At the DFT-HSE06 level, orthorhombic SnHfGeSiO₈ [Pmmm] (remark: doubtful: it includes the strain energy of another functional's geometry) shows a SnGe₂SiO₈–SnHf₂SiO₈ mixing energy (Pmmm endmembers as reference) of 62.45 meV/atom.